{"formula": "NaLiS (sodium lithium sulfide)", "sg": "P4/nmm, tetragonal", "xc": "PET-OMAD-S (machine-learned potential)", "elastic constant C44 [GPa]": 25.53, "Poisson's ratio (Hill average)": 0.211, "longitudinal speed of sound in a polycrystal [km/s]": 5.916, "transverse speed of sound in a polycrystal [km/s]": 3.580, "elastic Debye temperature [K]": 455.9}
{"formula": "SrBa3S4", "sg": "P4/mmm", "xc": "PET-OMat-S (machine-learned potential)", "elastic constant C44 [GPa]": 19.51, "Poisson's ratio (Hill average)": 0.248, "longitudinal speed of sound in a polycrystal [km/s]": 4.344, "transverse speed of sound in a polycrystal [km/s]": 2.514, "elastic Debye temperature [K]": 260.8}